First-principles data

ScIrH3 (P-3m1, no. 164) by the RPA on a reaction (on r2SCAN's orbitals) → average H2 desorption energy for complete release (RPA) -0.17 eV per molecule
Cs2Mg3H8 (C2/m, no. 12) by the RPA on a reaction (on r2SCAN's orbitals, with some energies from r2SCAN) (remark: from its rivals) → average H2 desorption energy for complete release (RPA) 1.10 eV per molecule
Li2PtH6 (Fm-3m, no. 225), reaction: emptying_H2 by the RPA on a reaction (on r2SCAN's orbitals) → average H2 desorption energy for complete release (RPA) 0.48 eV per molecule